DFT results

monoclinic NbVMoO8 [Cm] was studied in GGA-PBEsol (remark: doubtful: the cell and its end members may not have kept one structure), where its ΔH_mix relative to V2MoO8 (Cm) and Nb2MoO8 (Cm) equals 7.272 meV atom⁻¹.